{"compound": "reduced-density amorphous InGaZnO4 (ρ = 4.75 g cm⁻³)", "system": "O atom (bonded to 2 Ga and 1 Zn at 1.81 to 1.88 Å), defect-free, quenched sample 2", "method": "r2SCAN with semicore states", "remark": "such values missed their lab check; a learned potential made the glass", "¹⁷O quadrupolar coupling constant C_Q [MHz]": 6.26}